Simulation summary

Crystal, Symmetry, Method, Result
Na3Y2ScSe6, C2/m, r²SCAN+rVV10, average Na Bader charge 0.86 e; average Y Bader charge 1.96 e; average Sc Bader charge 1.83 e; average Se Bader charge -1.39 e
CeTe3, Cmcm, r²SCAN+rVV10, average Ce Bader charge 1.64 e; average Te Bader charge -0.55 e
YRuP, P-62m, DFT-r2SCAN, average Y Bader charge 1.70 e; average Ru Bader charge -0.48 e; average P Bader charge -1.22 e
CaMnIn5, P4/mmm, DFT-r2SCAN, average Ca Bader charge 1.30 e; average Mn Bader charge 0.24 e; average In Bader charge -0.31 e
Sc2Au6Zn, P42/mnm, DFT-r2SCAN, average Sc Bader charge 1.70 e; average Au Bader charge -0.65 e; average Zn Bader charge 0.51 e
Ag4SF2, P2/m, DFT-r2SCAN, average Ag Bader charge 0.51 e; average S Bader charge -0.58 e; average F Bader charge -0.74 e
Na3Cr3VSe8, R-3m, DFT-r2SCAN, average Na Bader charge 0.86 e; average Cr Bader charge 1.28 e; average V Bader charge 1.48 e; average Se Bader charge -0.98 e
Ba2Sn2Sb3, C2/m, r²SCAN+rVV10, average Ba Bader charge 1.30 e; average Sn Bader charge 0.06 e; average Sb Bader charge -0.91 e
C6H10ClN3, C2/c, r²SCAN+rVV10, average C Bader charge 0.45 e; average H Bader charge 0.20 e; average N Bader charge -1.32 e; average Cl Bader charge -0.77 e
Cu15ZnAl4, P4/mmm, DFT-r2SCAN, average Cu Bader charge -0.44 e; average Zn Bader charge 0.22 e; average Al Bader charge 1.61 e
Ca2Au8Sn, C2/m, DFT-r2SCAN, average Ca Bader charge 1.45 e; average Au Bader charge -0.40 e; average Sn Bader charge 0.31 e
Ca5ScZn6, Cmmm, DFT-r2SCAN, average Ca Bader charge 1.29 e; average Sc Bader charge 1.41 e; average Zn Bader charge -1.31 e
NaBa2LaF8, I-4m2, DFT-r2SCAN, average Na Bader charge 0.93 e; average Ba Bader charge 1.71 e; average La Bader charge 2.36 e; average F Bader charge -0.84 e
C7H7ClCoN2O4, C2/c, r²SCAN+rVV10, average Co Bader charge 1.43 e; average C Bader charge 0.87 e; average O Bader charge -1.27 e; average N Bader charge -1.35 e; average H Bader charge 0.15 e; average Cl Bader charge -0.73 e
RbMgAlH6, Imma, DFT-r2SCAN, average Rb Bader charge 0.85 e; average Mg Bader charge 1.67 e; average Al Bader charge 2.37 e; average H Bader charge -0.81 e
LiFeAs2O7, C2, r²SCAN+U, average Li Bader charge 0.92 e; average Fe Bader charge 2.04 e; average As Bader charge 2.88 e; average O Bader charge -1.25 e